Simulation summary

Fe3Co (010) surface (Cmmm), thickness t = 6.0 Å by PBE => total magnetic moment per atom 2.44 μ_B/atom
Zr2CS MAX phase (P63/mmc), Sc_Zr center, site fraction 1/16 by r2SCAN => density of electronic states g(E) within roughly 0.4 eV on either side of the Fermi level 0.208 states/eV per atom
InGa3Sb2As2 (Amm2) by PBE => average distance d_avg from As to the 4 nearest atoms 2.587 angstrom
MnAl12 (001) surface (Im-3), thickness t = 3.7 Å by PBEsol => work function Φ 4.09 eV
LiCaN (010) surface (Pnma), thickness t = 7.3 Å by PBEsol+D3 (remark: doubtful: it includes the strain energy of another functional's geometry) => surface energy 1.31 J m-2
Al3As2P (Cmc21) by HSEsol (remark: doubtful: it includes the strain energy of another functional's geometry) => mixing energy relative to AlP and AlAs in the P63mc structure 1.867 meV atom⁻¹
YCN (C2/m), (010) surface, 3.7 Å film by HSE06 => ionization potential (IP) 4.57 eV
In3GaTe2Se2 (Cm), sheet, 2 layers by PBE0@PBE (remark: doubtful) => electron affinity (EA) 3.99 eV
CdZnO2 (P3m1), N substituting for O (site 2 of 8), 4.17% N by HSE06 => computed widest band gap in the vicinity of the Fermi level 0.422 eV, computed energy gap between occupied and unoccupied states 0.422 eV, net spin magnetisation per cell 1 Bohr magnetons, largest single-site spin moment (m_max) 0.492 Bohr magnetons
C15 Laves phase BaPd2, Ag_Pd center, site fraction 1/16 by vdW-DF-cx (remark: doubtful) => density of electronic states g(E) within roughly 0.4 eV on either side of the Fermi level 0.328 states/eV per atom
L12 Fe3Pt (Pm-3m), (111) surface, 6.4 Å film by PBEsol => total magnetic moment per atom 2.21 μ_B/atom
Ni2TaCo6Al3 (Pmm2) by EAM (force field) => V/N 12.8 Å³/atom
IrNiCuAl3 (P4mm) by PBE => V/N 13.1 Å³/atom
HfSeTe, neutral Te-on-Se antisite in a sheet, 48-atom cell, from the pure elements by PBE (remark: doubtful: it includes the strain energy of another functional's geometry) => E_form 0.93 eV
Na3CoO3 (I-43m) by PBE => largest single-site spin moment (m_max) 2.669 Bohr magnetons
Ba2SrZr2SnO9 (P3m1) by PBE => ρ 6.049 g/cm^3, mean distance to the closest neighbouring atom 2.262 angstrom, lattice parameter a 5.937 angstrom, c 7.262 angstrom, average distance d_avg from Zr to the 6 nearest atoms 2.103 angstrom, average distance d_avg from Sn to the 6 nearest atoms 2.088 angstrom